{"formula": "rhombohedral YOF", "sg": "R-3m", "case": "interstitial Ga (Ga(i)) diffusion, charge state +1", "xc": "HSE06 hybrid DFT", "migration barrier within the (0 0 1) plane [eV]": 1.60}
{"formula": "HfO2", "case": "H migration by the interstitial mechanism, polar orthorhombic, charge +1", "xc": "HSE06 hybrid DFT", "remark": "this method missed its lab check", "Em along [0 0 1] [eV]": 0.83}
{"formula": "rutile TiO2", "case": "interstitial Ca (Ca(i)) diffusion, charge state +2", "xc": "r2SCAN meta-GGA", "remark": "The test that the top is a first-order saddle didn't settle; this method missed its lab check", "Em along [0 0 1] [eV]": 1.29}
{"formula": "α-quartz SiO2", "case": "interstitial Be (Be(i)) diffusion, charge state +2", "xc": "RPA+ on HSE06's orbitals", "remark": "this method missed its lab check", "Em along [0 0 1] [eV]": 0.50}
{"formula": "WSe2", "sg": "P63/mmc", "case": "Cr migration by the interstitial mechanism, bulk 2H, charge +1, unpaired electrons: 5", "xc": "r2SCAN meta-GGA", "migration barrier within the (0 0 1) plane [eV]": 0.67}
{"formula": "CdTe", "case": "interstitial Ar (Ar(i)) diffusion, charge state 0", "xc": "HSE06 hybrid DFT", "three-dimensional migration energy [eV]": 0.85}
{"formula": "monoclinic ZrO2", "sg": "P21/c", "case": "interstitial Be (Be(i)) diffusion, charge state +2", "xc": "r2SCAN meta-GGA", "Em along [0 0 1] [eV]": 0.57, "(1 0 0) in-plane migration barrier (upper bound) [eV]": 0.75, "upper-bound estimate of the three-dimensional migration energy barrier [eV]": 2.86}
{"formula": "AlN", "case": "migration of the Sc(Al)–V(Al) pair, charge state -3", "xc": "HSE06 hybrid DFT", "remark": "this method missed its lab check", "migration energy within the (0 0 1) plane [eV]": 2.50}